(10-10) AuPd2InSn2 surface [P-3m1], 11.9 Å thick layer
functional: r2SCAN meta-GGA
surface energy: 0.63 J/m2

(110) Ti5Fe4Rh surface [P4/mmm], 6.2 Å thick layer
functional: r2SCAN meta-GGA
remark: doubtful
surface energy: 2.31 J/m2